Simulation summary

RaBaNH (R3̄m)
functional: r2SCAN+rVV10
formation energy: -0.62 eV per atom

TlPbAcCl6 (Imm2)
functional: r2SCAN+rVV10
formation energy: -2.03 eV per atom

YSe₂ (P4/nmm)
functional: optB86b-vdW
formation energy: -1.67 eV per atom

Ca2Pt3Ge (R-3m)
functional: r²SCAN
formation energy: -1.01 eV per atom

Ba₃Pd₂ZnP₃ (P6̄2m)
functional: r²SCAN
formation energy: -1.06 eV per atom

Na₂AuP (Cmcm)
functional: r²SCAN
formation energy: -0.57 eV per atom

NbSiS₄ (C2/m)
functional: r²SCAN
formation energy: -0.89 eV per atom

LaScZn₂ (P4/mmm)
functional: r²SCAN
formation energy: -0.34 eV per atom

Ba₂CaBr₃Cl₃ (P6̄2m)
functional: r2SCAN+rVV10
formation energy: -2.65 eV per atom

CuCl (I-4)
functional: r2SCAN+rVV10
formation energy: -0.54 eV per atom
experimental value: CuCl (F-43m): formation enthalpy = -137.2 kJ/mol

LaRu2B2 (Fddd)
functional: r²SCAN
formation energy: -0.59 eV per atom

1T-CoTe₂
functional: r²SCAN
formation energy: -0.15 eV per atom
experimental value: CoTe2 (Pnnm): formation enthalpy = -19.5 kcal/mol (measured at 603-723 K, corrected to 298 K with estimated heat capacity change, emf cell)